DFT results

The O_i–Si_Hf pair in ferroelectric orthorhombic HfO2 (charge -1, spin 1/2, about C1 symmetry, nucleus: Hf with 7 O at 2.03 to 2.21 Å, 3.42 Å from the atom with the most spin) was studied in DD-PBE0 on HSE06 geometries (remark: this charge is never the stable one; the electron may be partly the host's own; the isotropic part lacks core polarization), where its isotropic hyperfine coupling constant of ¹⁷⁷Hf equals -8.71 MHz and its ¹⁷⁷Hf anisotropic hyperfine parameter b (A∥ = a + 2b) equals 1.32 MHz.